Simulation summary

## Ti₄Cu₂In₅ (space group P2/m)
DFT-r2SCAN results
calculated bandgap energy: 0.00 eV

## Ag₃CuS₂ (space group I4₁/a)
DD-RSH-CAM with spin-orbit coupling results
calculated bandgap energy: 2.06 eV
measured: Ag3CuS2 (jalpaite, I41/amd): band gap = 1.05 eV (298 K, direct)

## olivine-type Mg₂GeSe₄
r2SCAN+rVV10 results
calculated bandgap energy: 1.80 eV
measured: band gap = 2.02 eV (orthorhombic, single crystal)

## AgAlTe2 (space group I-42d)
an optimally tuned hybrid with spin-orbit coupling results
calculated bandgap energy: 2.30 eV
measured: band gap = 2.2 eV (chalcopyrite)

## CaTe₃ (space group Cmcm)
r2SCAN+rVV10 results
calculated bandgap energy: 0.00 eV

## HgCdOSe (space group Pca21)
DFT-HSE06 results
calculated bandgap energy: 0.25 eV

## InNbTeO5(TeO3) (space group Pca21)
DFT-HSE06 results
calculated bandgap energy: 3.97 eV

## ZnAlSbTe (space group P3m1)
HSE06+D3 results
calculated bandgap energy: 1.54 eV

## TaAu (space group P4/mmm)
DFT-r2SCAN results
calculated bandgap energy: 0.00 eV

## NaSr₆Nb(BO₃)₆ (space group R3̄)
DFT-HSE06 results
calculated bandgap energy: 4.58 eV

## Tl2CdBr2Cl2 (space group I4/mmm)
DFT-HSE06 results
calculated bandgap energy: 3.51 eV

## Ti₂SnO₆ (space group P3̄1m), start: r²SCAN
GW (G0W0 from r2SCAN) results
calculated bandgap energy: 3.69 eV

## Na2Zn3SnP4 (space group Cm)
DFT-HSE06 results
calculated bandgap energy: 0.98 eV

## Ga₇Sn₈RuF₄₀ (space group P1̄)
DFT-HSE06 results
calculated bandgap energy: 2.80 eV

## ilmenite-type sodium bismuthate
an optimally tuned hybrid with spin-orbit coupling results
calculated bandgap energy: 3.21 eV
measured: band gap = 2.62 eV

## Hg3TeS2 (space group Cc)
DFT-HSE06 results
remark: without spin-orbit coupling
calculated bandgap energy: 0.12 eV